Computed values

DD-RSH-CAM predicts that antiperovskite Li3SeH (+1% (111) biaxial strain) has a computed direct band gap of 5.500 eV.
HSE06 predicts that the calcium gallium oxide CaGa4O7 (C2/c, no. 15) (uniaxial strain ∥ [100]: +2.4%, transverse dimensions constant) has a computed direct band gap of 4.338 eV.
HSE03 gives the calcium arsenide CaAs (P-62m, no. 189) (uniaxially strained by +1% along [0001]) a computed direct band gap of 1.321 eV.
rVV10 predicts that C10H10Cl2CdN6O2 (P-1, no. 2) (+2.4% (001) biaxial strain) has a computed direct band gap of 2.528 eV.
HSE06 gives BaAgSbO4 (P-42c) a computed direct band gap of 3.051 eV and a median energy of optical transitions of 9.754 eV.
B1WC gives the lanthanum silver titanium oxide LaAgTiO4 (P4/nmm, no. 129) a computed direct band gap of 3.005 eV.
HSE06 predicts that the barium uranium cadmium oxide Ba2UCdO6 (Fm-3m, no. 225) has a computed direct band gap of 3.661 eV.
HSE06 predicts that the tantalum iridium antimonide Ta4Ir5Sb5 (I-4, no. 82) has a computed direct band gap of 2.076 eV.
TM predicts that AgHg2ScSe2S2 (P1, no. 1) has a computed direct band gap of 0.939 eV.
HSE03 predicts that spinel MgIn2Se4 has a computed direct band gap of 1.720 eV.
HSE06 gives Cd3GeS3Te (Amm2, no. 38) (with the lattice vectors of Cd3SnS3Te) a computed direct band gap of 1.021 eV.
HSE06+D3(BJ) predicts that C10H10F4N2Pt (C2/m) has a computed direct band gap of 1.687 eV.